[r2SCAN] Pd₃CuIn₂ (#123), (110)-oriented surface, 9.2 Å thick film: surface energy = 1.0 J m⁻²
[PET-MAD-S 1.6 (machine-learned potential)] Cu₂HgGeS₃Te (#8), (010)-oriented surface, 4.0 Å thick film: surface energy = 0.4 J m⁻²
[PET-MAD-S 1.6 (machine-learned potential)] InGaAl₃P₅ (#44), (100)-oriented surface, 7.8 Å thick film: surface energy = 0.9 J m⁻²
[LDA] BaCaBi (#129): density of states N(E) averaged over approximately EF ± 0.4 eV = 1.178 states/eV per atom